initially clean diamond(100)-(2×1) with symmetric dimers after adsorption of 23.7 H atoms per nm², removal of one surface atom as CH2(g), 1.01 nm^2 surface supercell / RPBE//r2SCAN+rVV10 (remark: not checked against measurements; a rebuilt layer, which a real surface needn't reach; an upper bound; r2SCAN+rVV10's magnetism here may be an artefact) / removal energy at the easiest site found, with any ligands taken from the surface: 3.88 eV
amorphous Si3N4 with 4.3 NH2 and 4.3 NH per nm², reaction N-H* + Hf(NMe2)4 → N-Hf(NMe2)3* + HNMe2 (Hf(NMe2)4 = tetrakis(dimethylamido)hafnium) at a full inhibitor layer of butanoic acid (bound by nPrCOOH + NH2* → C4H7O2* + NH3; 4.3 per nm²), less one molecule per cell,, 1.16 nm² cell, gas at 10 Pa / transition-state theory on optB88-vdW//r2SCAN+rVV10 (remark: not checked against measurements; an unconfirmed saddle; its edge-sharing tetrahedra may be unusually reactive; one patch of a glass that a learned potential made; the separated products may be too high; the slab has a lower form; with estimated vibrations) / log₁₀ of the net reaction rate per surface site (s⁻¹) at 150 °C, side reactions ignored: -19.9 / log₁₀ of the net reaction rate per surface site (s⁻¹) at 250 °C, side reactions ignored: -17.4 / log₁₀ of the net reaction rate per surface site (s⁻¹) at 350 °C, side reactions ignored: -15.7
SiClF2 adsorbed on Si-terminated tetragonal MoSi2(112) / optB88-vdW//rev-vdW-DF2 (remark: the same calculation in rev-vdW-DF2 missed its lab check; some starts fell apart, so it may be short-lived) / energy of formation from HF(g), SiH4(g), HCl(g) and H2(g): -4.41 eV
Cu (Fm-3m), W-B pair (W on Cu's site and interstitial B), 108-site supercell / r²SCAN / pair separation r(W–B) for the most stable structure identified: 2.04 Å